{"compound": "hydroxylated (-111) surface of monoclinic HfO2 (2.3 μ1-OH and 2.3 bridging OH per nm²) with 6.1 HF per nm² adsorbed", "system": "1.31 nm^2 surface supercell", "method": "r²SCAN+rVV10", "remark": "a rebuilt layer, which a real surface needn't reach", "⟨q_Bader⟩ before modification, surface O sites taking up 1 added H [e]": -1.31, "mean atoms-in-molecules (AIM) Bader charge after the modification for surface O having 1 added H in its coordination shell [e]": -1.24, "average initial length of the O–Hf back bonds left unbroken by the modification, for surface O atoms that bond to 1 added H [Å]": 2.123, "avg. O-Hf back bond length, modified surface, intact bonds, surface O with 1 added H [Å]": 2.253}
{"compound": "MoC", "space_group": "P-6m2", "system": "Al migration by the vacancy mechanism, on Mo's site, paired with a vacancy of Mo", "method": "r²SCAN", "aluminum Bader net charge in the minimum-energy state [e]": 2.37, "μ(Al) in the lowest-energy state [Bohr magnetons]": 0.0, "ground-state relaxation volume [Å3]": -2.4, "shortest Al–C interatomic distance in the most stable configuration [Å]": 2.19, "shortest Al–Mo interatomic distance in the most stable configuration [Å]": 2.77}